Simulation summary

pristine (110) surface of rutile TiO2, ordered monolayer of the thiol C10H5F17S (R-SH → RS* + H*, R = 1H,1H,2H,2H-perfluorodecyl, H* on a surface anion), molecules packed at 3.49 per nm², 2 to a cell by rev-vdW-DF2 (remark: not checked against measurements; sensitive to the slab's thickness; protons moved, so the layer isn't quite the equation's product) -> per-molecule reaction energy ΔEr (from the uncoated surface and gaseous reactant, ΔEr < 0 favorable) -1.53 eV, areal reaction energy ΔE/A (uncoated surface and gas as reference, ΔE < 0 favorable) -5.3 eV/nm²